Simulation summary

r2SCAN run on Al4Cu7Mn (space group P-1, triclinic) finished: resistivity–mean free path product along the worst axis = 20.5 ×10⁻¹⁶ Ω m²
r2SCAN run on CoMgLa2Ba (space group P4/mmm, tetragonal) finished: resistivity–mean free path product along the worst axis = 23.5 ×10⁻¹⁶ Ω m²
r2SCAN run on Ti2AgS4 (space group C2/m, monoclinic) finished: resistivity–mean free path product along the worst axis = 67.6 ×10⁻¹⁶ Ω m², transport spin polarisation = 33 %
r2SCAN run on Rh2CoLa8 (space group C2/m, monoclinic) finished: resistivity–mean free path product along the worst axis = 32.5 ×10⁻¹⁶ Ω m², transport spin polarisation = -24 %
r2SCAN run on Sc3Ni2In (space group P4/mmm) finished: resistivity–mean free path product along the worst axis = 11.9 ×10⁻¹⁶ Ω m²
r2SCAN run on AlB2-type CaSi2 finished: resistivity–mean free path product along the worst axis = 26.0 ×10⁻¹⁶ Ω m²
r2SCAN run on Al9Fe3La2 (space group C2/c, monoclinic) finished: resistivity–mean free path product along the worst axis = 43.7 ×10⁻¹⁶ Ω m², transport spin polarisation = 7 %
r2SCAN run on Sr3Au8Bi (space group R3m) finished: resistivity–mean free path product along the worst axis = 70.2 ×10⁻¹⁶ Ω m²